compound  space group  method  remark  result
Y4MnOSe6  No. 186  DFT (r2SCAN)  -  phonon cutoff frequency 424 cm^-1; frequency of the uppermost LO branch as q → 0 424 cm^-1; average phonon frequency ⟨ω⟩ 156 cm^-1; T_D derived from the average phonon frequency 300 K; largest gap in the phonon spectrum 138 cm^-1; phonon zero-point energy E_ZP 29.1 meV per atom
alpha-potassium ditelluride  -  r²SCAN+rVV10  -  phonon cutoff frequency 184 cm^-1; average phonon frequency ⟨ω⟩ 90 cm^-1; T_D derived from the average phonon frequency 172 K; largest gap in the phonon spectrum 21 cm^-1; phonon zero-point energy E_ZP 16.7 meV per atom; constant-volume specific heat (Cv, 298 K) 0.294 J/(g K)
MnGa  No. 166  DFT (r2SCAN)  -  phonon cutoff frequency 276 cm^-1; average phonon frequency ⟨ω⟩ 164 cm^-1; T_D derived from the average phonon frequency 316 K; largest gap in the phonon spectrum 0 cm^-1; phonon zero-point energy E_ZP 30.6 meV per atom; constant-volume specific heat (Cv, 298 K) 0.378 J/(g K)
K3VO3S  P21/m  DFT (r2SCAN)  -  phonon cutoff frequency 925 cm^-1; frequency of the uppermost LO branch as q → 0 925 cm^-1; average phonon frequency ⟨ω⟩ 266 cm^-1; T_D derived from the average phonon frequency 510 K; largest gap in the phonon spectrum 354 cm^-1; phonon zero-point energy E_ZP 49.4 meV per atom
EuIBr  Pnma  r²SCAN+rVV10  -  phonon cutoff frequency 151 cm^-1; frequency of the uppermost LO branch as q → 0 151 cm^-1; average phonon frequency ⟨ω⟩ 85 cm^-1; T_D derived from the average phonon frequency 164 K; largest gap in the phonon spectrum 0 cm^-1; phonon zero-point energy E_ZP 15.9 meV per atom
AgCu2MnSe4  No. 121  DFT (r2SCAN)  -  phonon cutoff frequency 265 cm^-1; average phonon frequency ⟨ω⟩ 135 cm^-1; T_D derived from the average phonon frequency 260 K; largest gap in the phonon spectrum 38 cm^-1; phonon zero-point energy E_ZP 25.2 meV per atom; constant-volume specific heat (Cv, 298 K) 0.315 J/(g K)
RbGeIO6  No. 149  DFT (r2SCAN)  -  phonon cutoff frequency 746 cm^-1; frequency of the uppermost LO branch as q → 0 746 cm^-1; average phonon frequency ⟨ω⟩ 391 cm^-1; T_D derived from the average phonon frequency 751 K; largest gap in the phonon spectrum 55 cm^-1; phonon zero-point energy E_ZP 72.8 meV per atom
Dy3Ag4Sn4  No. 71  DFT (r2SCAN)  has imaginary modes  phonon cutoff frequency 193 cm^-1
lead bromocarbonate (Pb2(CO3)Br2)  No. 127  DFT (r2SCAN)  -  phonon cutoff frequency 1565 cm^-1; frequency of the uppermost LO branch as q → 0 1565 cm^-1; average phonon frequency ⟨ω⟩ 336 cm^-1; T_D derived from the average phonon frequency 645 K; largest gap in the phonon spectrum 312 cm^-1; phonon zero-point energy E_ZP 62.5 meV per atom
Ca4Mg4Fe3H22  No. 215  DFT (r2SCAN)  -  phonon cutoff frequency 1894 cm^-1; average phonon frequency ⟨ω⟩ 810 cm^-1; T_D derived from the average phonon frequency 1554 K; largest gap in the phonon spectrum 225 cm^-1; phonon zero-point energy E_ZP 150.6 meV per atom; constant-volume specific heat (Cv, 298 K) 0.851 J/(g K)
Cs2Sn3Sb2S10  No. 14  r²SCAN+rVV10  -  phonon cutoff frequency 372 cm^-1; frequency of the uppermost LO branch as q → 0 372 cm^-1; average phonon frequency ⟨ω⟩ 177 cm^-1; T_D derived from the average phonon frequency 340 K; largest gap in the phonon spectrum 13 cm^-1; phonon zero-point energy E_ZP 32.9 meV per atom
celestite (strontium sulfate)  -  DFT (r2SCAN)  has imaginary modes  phonon cutoff frequency 1263 cm^-1; frequency of the uppermost LO branch as q → 0 1263 cm^-1
chalcopyrite GaAs0.5P0.5  -  DFT (r2SCAN)  -  phonon cutoff frequency 383 cm^-1; frequency of the uppermost LO branch as q → 0 383 cm^-1; average phonon frequency ⟨ω⟩ 216 cm^-1; T_D derived from the average phonon frequency 414 K; largest gap in the phonon spectrum 68 cm^-1; phonon zero-point energy E_ZP 40.2 meV per atom
barium hexafluoroantimonate (BaSb2F12)  No. 2  r²SCAN+rVV10  -  phonon cutoff frequency 722 cm^-1; frequency of the uppermost LO branch as q → 0 722 cm^-1; average phonon frequency ⟨ω⟩ 298 cm^-1; T_D derived from the average phonon frequency 571 K; largest gap in the phonon spectrum 155 cm^-1; phonon zero-point energy E_ZP 55.3 meV per atom
half-Heusler ZrRuSb  -  DFT (r2SCAN)  -  phonon cutoff frequency 208 cm^-1; average phonon frequency ⟨ω⟩ 139 cm^-1; T_D derived from the average phonon frequency 266 K; largest gap in the phonon spectrum 0 cm^-1; phonon zero-point energy E_ZP 25.8 meV per atom; constant-volume specific heat (Cv, 298 K) 0.229 J/(g K)
inverse spinel zinc orthostannate  No. 74  DFT (r2SCAN)  -  phonon cutoff frequency 667 cm^-1; frequency of the uppermost LO branch as q → 0 667 cm^-1; average phonon frequency ⟨ω⟩ 337 cm^-1; T_D derived from the average phonon frequency 646 K; largest gap in the phonon spectrum 0 cm^-1; phonon zero-point energy E_ZP 62.6 meV per atom